DFT results

At the DFT (r2SCAN) level, cubic niobium technetium germanide NbTc2Ge in Fm-3m shows a magnetic moment per atom of 0.00 μB/atom. At the r2SCAN+D4 level, Sc(SCN)2Cl in C2/m shows a magnetic moment per atom of 0.00 μB/atom.